At the DFT-HSE06 level, Ba₃RuN₃ (#63) shows a sizes of the largest moments within atomic spheres (Ru) of 0.41 μB and a sizes of the largest moments within atomic spheres (N) of 0.12 μB. According to DFT-HSE06, NiMn₃O₈ (#166) has a sizes of the largest moments within atomic spheres (Mn) of 2.69 μB. According to DFT-HSE06, MnFe₅(PO₄)₆ (#1) has a sizes of the largest moments within atomic spheres (Fe) of 4.14 μB and a sizes of the largest moments within atomic spheres (Mn) of 3.27 μB. At the DFT-HSE06 level, Ba2Mo2F11 (P32) shows a sizes of the largest moments within atomic spheres (Mo) of 1.63 μB. At the DFT-HSE06 level, Y4Mo4O11 (Pbam) shows a sizes of the largest moments within atomic spheres (Mo) of 0.96 μB. At the DFT-HSE06 level, Nb₂SbO₆ (#15) shows a sizes of the largest moments within atomic spheres (Nb) of 0.22 μB. According to DFT-HSE06, Ba₂SrReO₆ (#148) has a sizes of the largest moments within atomic spheres (Re) of 0.45 μB. According to DFT-HSE06, NaCo(CO₃)(SO₄) (#1) has a sizes of the largest moments within atomic spheres (Co) of 2.19 μB and a sizes of the largest moments within atomic spheres (O) of 0.14 μB. At the DFT-HSE06 level, RbIn₂TiBr₆ (#2) shows a sizes of the largest moments within atomic spheres (Ti) of 0.86 μB. According to DFT-HSE06, Mn₅O₉F (#1) has a sizes of the largest moments within atomic spheres (Mn) of 3.31 μB. At the DFT-HSE06 level, Cs₂NaWCl₆ (#225) shows a sizes of the largest moments within atomic spheres (W) of 1.86 μB. At the DFT-HSE06 level, CoSnBr₆ (#15) shows a sizes of the largest moments within atomic spheres (Co) of 2.68 μB. At the DFT-HSE06 level, rhombohedral LaNiO₃ shows a sizes of the largest moments within atomic spheres (Ni) of 1.19 μB. At the DFT-HSE06 level, Bi2MnGaO6 (P1) shows a sizes of the largest moments within atomic spheres (Mn) of 3.31 μB. At the DFT-HSE06 level, Na₂Cl₃F₆ (#15) shows a sizes of the largest moments within atomic spheres (Cl) of 0.19 μB. At the DFT-HSE06 level, Sr₄LaFe₄CrO₁₅ (#8) shows a sizes of the largest moments within atomic spheres (Fe) of 3.85 μB and a sizes of the largest moments within atomic spheres (Cr) of 1.05 μB. At the DFT-HSE06 level, Cu₃S₂ (#113) shows a sizes of the largest moments within atomic spheres (Cu) of 0.21 μB and a sizes of the largest moments within atomic spheres (S) of 0.18 μB. At the DFT-HSE06 level, Sr₄PtI₄ (#12) shows a sizes of the largest moments within atomic spheres (Sr) of 0.10 μB. At the DFT-HSE06 level, CH₃CeO₇S (#78) shows a sizes of the largest moments within atomic spheres (Ce) of 0.95 μB. According to DFT-HSE06, Co₃Cr(PO₄)₄ (#6) has a sizes of the largest moments within atomic spheres (Co) of 3.07 μB, a sizes of the largest moments within atomic spheres (Cr) of 2.41 μB and a sizes of the largest moments within atomic spheres (O) of 0.15 μB. At the DFT-HSE06 level, Ni₃VO₄(AsO₄) (#12) shows a sizes of the largest moments within atomic spheres (Ni) of 1.71 μB. According to DFT-HSE06, AgZn3(CO3)4 (C2) has a sizes of the largest moments within atomic spheres (Ag) of 0.49 μB. At the DFT-HSE06 level, BaFe3(CO3)4 (R3) shows a sizes of the largest moments within atomic spheres (Fe) of 3.48 μB. According to DFT-HSE06, Cs₂AgVBr₆ (#225) has a sizes of the largest moments within atomic spheres (V) of 1.86 μB.